{"formula": "MnBiAgTeO6", "sg": "P2_1", "case": "(10-1) facet", "xc": "r²SCAN", "E_surf [J m⁻²]": 0.73}